Calculated properties

beta-Ga2O3 [C2/m], C on O's site next to Si on Ga's site, charge -1, at a 4-fold site of O and a 4-fold site of Ga, Cs symmetry, local vibrational mode: the highest of 2, shared by the defect's C and Si by RPBE at r²SCAN's lattice (remark: its lab check passed, but had no case like this) -> harmonic frequency 1015 cm⁻¹